Simulation summary

Calculations on BaIn2O4 (Pnma) with r²SCAN shifted to the HSE06 gap yield an optical absorption edge at 1 μm⁻¹ (direct transitions only) of 3.63 eV, a theoretical absorption threshold measured from the band-gap energy of 0.27 eV, an optical absorption edge at 10 μm⁻¹ (direct transitions only) of 4.46 eV, a direct contribution to the absorption coefficient at 589 nm of 0.00 per μm and a photovoltaic efficiency limit of a 0.5 μm film from direct optical transitions of 0.8 %.

Calculations on CoCuNi2Pt4 (P4mm) with r2SCAN yield a shortest Ni–Pt bond length of 2.61 Å, a shortest Co–Pt bond length of 2.62 Å and a shortest Pt–Cu bond length of 2.65 Å.

With r²SCAN+rVV10, we obtain for RbUOBr4 (C2/m) a theoretical min. direct gap of 1.53 eV and a theoretical band gap with SOC of 1.26 eV.

With r2SCAN, we obtain for AlIr5Nb4 (P4/mmm) an unscreened plasma energy of the conduction electrons of 6.67 eV, a lowest principal unscreened plasma frequency of 5.54 eV, a solar absorptance of an opaque sample of 39 %, a light transmittance τv of a 10 nm layer of 15 %, a bandwidth of hyperbolic dispersion of 0.00 eV and an average interband ε₂ between 800 and 2500 nm of 20.

With r2SCAN, we obtain for B31 RhSi a CIELAB lightness L* of 72, a CIELAB a* of 0.00, a b* value of -6 and a C* of 6.

Calculations on Y3TaRu4 (P4/mmm) with r2SCAN yield a 4d-projected electron count per Y site in the occupied bands of 2.1, an occupied Y 4d band center relative to the Fermi level of -1.99 eV, a 5d-projected electron count per Ta site in the occupied bands of 3.6, an occupied Ta 5d band center relative to the Fermi level of -3.07 eV, a 4d-projected electron count per Ru site in the occupied bands of 7.4 and an occupied Ru 4d band center relative to the Fermi level of -1.95 eV.

Calculations on Mn4Co8Al3Ge (R-3m) with r2SCAN yield a shortest Mn–Co bond length of 2.42 Å, a shortest Co–Ge bond length of 2.43 Å and a shortest Co–Al bond length of 2.45 Å.

With r2SCAN, we obtain for PRh2Y (Cmcm) a Drude plasma energy ħΩ_p of 3.55 eV, an rms Fermi velocity ⟨v_F²⟩^(1/2) of 4.57 ×10⁵ m/s, a λ × ρ0 of 19.4 ×10⁻¹⁶ Ω m², a lowest plasma frequency ωp of 2.87 eV, a maximum Drude plasma frequency of 4.23 eV and a ρ × λ (best axis) of 14.4 ×10⁻¹⁶ Ω m².

With r2SCAN, we obtain for Ag2F12Hf3O (R-3m) a shear modulus of elasticity of 39.2 GPa, a Young's modulus of 102 GPa, a transverse contraction ratio of 0.30, a theoretical density of 7.33 g/cm^3, an inverse volume compressibility of 75.4 GPa and a universal anisotropy of 1.1.

Calculations on BrF2Ir (C2/m) with r²SCAN+rVV10 yield a 5d-projected electron count per Ir site in the occupied bands of 7.2, an occupied Ir 5d band center relative to the valence band maximum of -2.39 eV, a 4p-projected electron count per Br site in the occupied bands of 5.0, an occupied Br 4p band center relative to the valence band maximum of -3.75 eV, a 2p-projected electron count per F site in the occupied bands of 5.5 and an occupied F 2p band center relative to the valence band maximum of -5.88 eV.

With r²SCAN+rVV10, we obtain for CdCsSe2Tl (C2/m) a cell volume per atom of 34.3 A^3/atom.

Calculations on SiY2Zn (P2_1/m) with r2SCAN yield a bulk modulus K of 76 GPa.